r2SCAN+SOC predicts that tellurium replacing phosphorus (Te_P) in ordered In0.75Ga0.25P0.25Sb0.75 (R3m, rhombohedral) (1/4 substitution) (remark: doubtful: it includes the strain energy of another functional's geometry) has a substitution energy E_sub of 0.08 eV.

HSE06 predicts that SrPdIn (Pnma, orthorhombic) has an electronic DOS in a window of about ±0.4 eV centered on the Fermi energy of 0.430 states/eV per atom.